{"compound": "monoclinic HfO2", "space_group": "P21/c", "system": "Ti on Hf's site, charge +1, spin 1/2, about C1 symmetry, nucleus: Ti with 7 O at 1.88 to 2.24 Å, part of the defect, 2.07 Å from the atom with the most spin", "method": "PBEsol on HSE06 geometries", "remark": "not checked against measurements", "CQ(⁴⁷Ti) [MHz]": 11.9}